Simulation summary

rev-vdW-DF2 gives SiH2F2 adsorbed on Mo(111) (remark: this method missed its lab check on binding energies; some starts fell apart, so it may be short-lived) a free energy of adsorption with harmonic vibrational contributions at 200 °C and 10 Pa of -0.28 eV, a free energy of adsorption with harmonic vibrational contributions at 300 °C and 10 Pa of -0.04 eV and a free energy of adsorption with harmonic vibrational contributions at 400 °C and 10 Pa of 0.21 eV.